First-principles data

[ωB97X-D3(BJ)] gas-phase protonolysis TS for HfCl3F + HF → HfCl2F2 + HCl, S = 0 pathway: bond-breaking Hf···Cl distance = 2.62 angstrom, breaking-bond Hf-Cl MBO = 0.55, bond-breaking H···F distance = 1.20 angstrom, breaking-bond H-F MBO = 0.38, incipient Hf–F bond distance = 2.10 angstrom, MBO(Hf···F) for the bond being formed = 0.56